orthorhombic SnSSe in Ima2 (Ima2 chemical order, 57% hetero-pairs) was studied in PBEsol+D3(BJ), where its energy relative to the Ima2 order with 71% unlike pairs equals -1.606 meV/atom.